- bare, unpassivated (10-10) GaN, F atom (bonded to Si; one of 2 alike) of intact adsorbed SiF4, surface concentration Γ = 1.01 nm⁻²: HSE06 ΔSCF on r²SCAN+rVV10 geometries (remark: not checked against measurements; partly dissociated, with a bond stretched by over 18%) F 1s core-electron binding energy shift (ΔCEBE) relative to F bound to Si in an isolated SiF4 molecule -3.14 eV
- LaAlO3 glass, reaction Al-O + HF → Al-F + H-O of one molecule with one Al-O bond, typical-bond average, N = 2: PBE0-D3(BJ) on r²SCAN+rVV10 geometries (remark: the same calculation in r2SCAN+rVV10 missed its lab check on reaction energies; a learned potential made the glass; the search is unsure in glasses with a metal; many such bonds gave no path; at some sites the attacked bond doesn't fully break; at some sites it includes a lasting rearrangement of the glass) energy of the product minus that of the free molecule plus the empty glass -0.38 eV
- cubic SrTiO3:Y (Pm-3m) with Y_Sr on 3.7% of Sr sites, 6.2×10²⁰ cm⁻³, neutral dopants on a regular lattice, r2SCAN cell of the dopant-free crystal, SOC off: TASK on r²SCAN geometries (remark: not checked against measurements; forms that distort the whole host were lower) band velocity at E_F normalised to the undoped value after correction for band folding by the dopant array 0.99, retained spectral weight (unfolded band, Fermi surface) 100 %, Y band character at E_F 0.2 %, percentage contribution of the replaced atom to the undoped band at the Fermi level 0.1 %
- missing O atom near the interface of a SiO2 film on Si(110), 0.7 Å into the amorphous SiO2 from interface 1, total charge 0, reaction: Si-Si + H2 → Si-H + H-Si: r²SCAN+rVV10 + transition-state theory with a kT/h prefactor (remark: one path at one site in one model; may include a change elsewhere in the stack; not checked against measurements) log10(k_f/s⁻¹) with zero-point energy correction at 125 °C -6.4, log10(k_f/s⁻¹) with zero-point energy correction at 400 °C 1.7, log10(k_reverse [s⁻¹]) at 125 °C, incl. ZPE -15.4, log10(k_reverse [s⁻¹]) at 400 °C, incl. ZPE -3.6
- hydrogen diffusion along the CSL heterointerface of Mo(110) and Ti-terminated TiN(111), 14:13 surface unit cells, twist angle 0.8°, in-plane strain in TiN of 0.2% and -2.7%: RPBE (remark: the same calculation in r2SCAN missed its lab check; an idealized interface) segregation energy from the energetically most favorable site in bulk molybdenum (negative if exothermic) -0.96 eV
- diffusion of the pair of substitutional Ag and a vacancy on Al sites along the Σ3 (112)[1-10] symmetric tilt grain boundary in L12 Al3Sc: GGA-PBEsol (remark: not checked against measurements) migration barrier E_m, [1-10] direction 1.03 eV, migration barrier E_m, [11-1] direction 0.99 eV, lowest-direction migration energy relative to bulk -0.15 eV, migration barrier in the easiest direction minus the bulk's, plus the segregation energy -0.30 eV
- initially bare TiN(100), after 2.8 exchanges per nm² of N for 3 Cl, one impact of a neutral 25 eV Ar atom, incident along the normal, aimed at a point 0.1 Å from the highest Ti atom, on a line that passes 0.10 Å from Ti at the top and 0.09 Å from N 1.9 Å below the top, slab at 0 K, depths below the host's highest atom, negative above it: r²SCAN molecular dynamics (remark: one trajectory, not a mean) potential energy change at 48.5 fs 14.12 eV, potential energy change at 64.8 fs 13.47 eV, potential energy change at 81.5 fs 13.67 eV, potential energy change at 98.2 fs 10.49 eV, potential energy change at 115.1 fs 11.16 eV, potential energy change at 131.9 fs 10.10 eV
- Ti migration along the hcp Ru (11-22)[1-100] symmetric tilt GB: GGA-PBEsol (remark: the same calculation in r2SCAN missed its lab check) segregation energy from the energetically most favorable site in bulk ruthenium (negative if exothermic) -0.30 eV
- a-InGaZnO (In:Ga:Zn = 2:1:1), O atom (bonded to 3 In and 1 Ga at 1.89 to 2.62 Å), quenched sample no. 8, free of defects: HSE06 on r²SCAN geometries (remark: such values missed their lab check; a learned potential made the glass; the sign means little, as η is near 1) ¹⁷O quadrupolar coupling constant C_Q -4.04 MHz
- monoclinic ZrO2 in P21/c, monoclinic, Si_Zr-Si_Zr pair, charge 0, C1 symmetry, local vibrational mode: the 3rd highest of 3: PBEsol at r²SCAN's lattice (remark: its lab check passed, but had no case like this) harmonic frequency calculated in the 72-atom host supercell with one k-point 836 cm^-1
- reactant complex of the gas-phase insertion MoCp2Cl2 + SiF2 → Mo(SiClF2)Cp2Cl, spin singlet: ωB97X-D3(BJ) molar entropy at 298 K and 1 bar referenced to the isolated reactants -179.3 J/(mol K), Hirshfeld partial charge summed over the first reactant's atoms 0.28 e
- •In≡As2O dangling bond with an added Cl, near the Al2O3/InAs(001) interface with In termination, in InAs, 0.5 Å from the lower cation-terminated InAs(001)/Al2O3 interface (no. 2): r²SCAN (remark: one site in one model; the site was built around H, so may be tight; a lower structure may be missing; includes a wider rearrangement of the stack; not checked against measurements) energy released on binding a free Cl atom, with the defect in charge state 0 both before and after 2.75 eV
- aqueous oxidation of the Si-As bond of SiF3-AsH2 (a cluster model of arsenic-doped silicon) by HO2⁻, with 3 extra water molecules treated explicitly, 1 mol L⁻¹ etchant, oxidation via a multistep mechanism: LC-ωPBE-D3(BJ)/SMD//B3LYP-D4 (remark: this method missed its lab check; no saddle was found, so a constrained structure stands in for it; in ωB97M-V/SMD it lies below a neighboring minimum, so is no barrier from that side) Gibbs free energy change at 25 °C from the separated reactants to transition state 1 (Si-O bond-forming step) 23.2 kJ mol⁻¹
- Al1 Ni1 in Pm-3m, cubic, fluorine-oxygen complex with each atom occupying its own nickel vacancy in an off-centre position, CsCl structure, 108-atom host supercell: r²SCAN (remark: the two sharing one site, which wasn't tried, may be lower) distance between the fluorine and oxygen atoms in the most energetically favorable arrangement found 2.57 angstrom
- C1 Nb1 in Fm-3m, cubic, F_i, F kicks out one C and occupies its site, F2 partial pressure of 1 bar, neglecting compound formation: RPBE on rescaled r²SCAN geometries (remark: not checked against measurements; the defect's cell may have distorted, which slightly raises its energy) log10 of the equilibrium concentration of dissolved F in atoms per host atom at 100 °C -27.2, log10 of the equilibrium concentration of dissolved F in atoms per host atom at 400 °C -16.4, log10 of the equilibrium concentration of dissolved F in atoms per host atom at 800 °C -11.2
- loss of the acetylacetonate ligand from Ir(acac)(CO)2* to give Ir(CO)2* + acac* on Ir(111) bearing 23.0 preadsorbed B per nm², 1.61 nm² cell, acac: acetylacetonate: harmonic transition-state theory on optB88-vdW//rev-vdW-DF2 (remark: the same calculation in rev-vdW-DF2 missed its lab check on clean surfaces' barriers; the layer has a lower arrangement that the search missed; the search may have missed a lower arrangement of the layer; DFT didn't follow the whole path; may be too fast, as any rise to the separated fragments isn't counted) base-10 logarithm of the forward reaction rate constant in s⁻¹ at 200 °C 7.0, base-10 logarithm of the forward reaction rate constant in s⁻¹ at 300 °C 8.2, base-10 logarithm of the forward reaction rate constant in s⁻¹ at 400 °C 9.1, log10 of the probability of reaction per surface impingement from the gas at 300 °C 0.0